Computed values

DFT (LDA) gives trigonal Sc$_3$In$_3$Ga$_2$BAl$_3$N$_{12}$ (space group P3, trigonal) a ΔE$_{mix}$ vs. P31m Sc$_3$Ga$_5$BAl$_3$N$_{12}$ and P31m Sc$_3$In$_5$BAl$_3$N$_{12}$ of 8.028 meV atom⁻¹.